## the reaction SiBrI* → SiBr* + I* on Si-terminated TaSi2(10-12)
harmonic transition-state theory on RPBE//rev-vdW-DF2 results
remark: the surface itself rearranges
log10 kb (s⁻¹ per site, unit coverages) at 300 °C: 6.2

## isolated slab with 2 metal-atom layers built from bulk ferroelectric Pca21 Hf0.5Zr0.5O2 in the (010) orientation, polarized along c, alternating planes of hafnium and zirconium, 2 oxygen per 27 Å² of each face exchanged for 2 fluorine apiece
HSE06 on r²SCAN+rVV10 geometries results
remark: this method missed its lab check; it may have no barrier to the lower form; only metastable; the k-mesh can miss a band edge
ionization energy from the bulk VBM averaged over both surfaces: 10.86 eV

## TiCl4 on clean Ta-terminated θ-TaN(0001), molecularly adsorbed at 1.12 per nm²
rev-vdW-DF2 results
remark: partly dissociated, with a bond stretched by over 18%; the surface is metastable, as it has a lower form; at best metastable, as a reacted form is lower in r2SCAN+rVV10
d_min(Ti_ads-Ta_surf): 2.65 Å

## Si2N2O (Cmc21), vacancy of Si, net spin 1 μB at charge +1 and 0 μB at charge 0
DFT (r2SCAN) results
remark: from an extrapolated curve; such values missed their lab check
Franck–Condon energy EFC in final charge state +1, from the ground-state geometry of initial charge state 0: 0.72 eV
electron–phonon coupling strength (Huang–Rhys factor) in charge state +1, from the geometry of charge state 0: 14

## bare W(110), reaction [C5H7O2]* + Mo(CO)6 → [C5H7O2]Mo(CO)5* + CO at a full inhibitor layer of acetylacetone (enol) (bound by Hacac → C5H7O2* + ½ H2; 2.7 per nm²), 1.48 nm² cell
rev-vdW-DF2//r²SCAN+rVV10 results
remark: not checked against measurements
transition-state energy relative to the separated reactants: 1.76 eV
surface reaction barrier starting from the adsorbed state: 2.08 eV
reaction energy to the adsorbed products, relative to the separated reactants: 1.18 eV
ΔE_rxn (separated reactants → separated products): 1.18 eV

## α-cristobalite SiO2(101) slab with single (Q3) silanols at a coverage of 4.9 nm⁻², O atom (in Cl3H2HfO2Y; bonded to Hf and Y) of the adsorbed product of the step Y-O-H* + HfCl4 → Y-O-HfCl3* + HCl (earlier: YCp3 binds at O-H and loses Cp as CpH, then H2O replaces the grafted group's Cp with OH, releasing CpH (twice)), areal coverage of 0.61 per square nanometer
HSE06 ΔSCF on r²SCAN+rVV10 geometries results
remark: its lab check passed, but had no case like this; one OH had gained or lost an atom beforehand, which the equation doesn't show; the product may have lower forms
oxygen 1s ionisation energy referred to the adsorbate-free surface's vacuum level after calibration against a single measured line: 536.16 eV
O 1s binding energy shift relative to the substrate peak: -1.79 eV

## reaction Mo((CH3)3CN)* → Mo(CH3C(CH2)(CH3)N)* + H* on Si-terminated Mo3Si(110)
rev-vdW-DF2 results
remark: this method missed its lab check; the barrier may be too low, as DFT didn't follow the whole path
forward activation barrier from the adsorbed reactant: 0.83 eV

## bare Mo(110) versus amorphous SiO2 with 4.1 Si-CH3 per nm², initial uptake of MoOCl4 with no inhibitor, precursor pressure of 10 Pa
transition-state theory on r²SCAN+rVV10 (no better than guessing on published processes) results
remark: this method missed its lab check on sticking probabilities; first steps on ideal surfaces, not a film's selectivity; one patch of a glass that a learned potential made; the limits are for a further step that takes 1 s or no time; the slab may have a lower form; this approach missed its lab check on selectivity; uptake on Mo(110) may be too high
lower limit of log10 of the uptake rate on Mo(110) over that on methylated SiO2 (250 °C): 12.3
lower limit of log10 of the uptake rate on Mo(110) over that on methylated SiO2 (400 °C): 10.4
lower limit of log10 of the uptake rate on Mo(110) over that on methylated SiO2 (550 °C): 9.2
upper limit of log10 of the uptake rate on Mo(110) over that on methylated SiO2 (250 °C): 18.3
upper limit of log10 of the uptake rate on Mo(110) over that on methylated SiO2 (400 °C): 15.1
upper limit of log10 of the uptake rate on Mo(110) over that on methylated SiO2 (550 °C): 14.2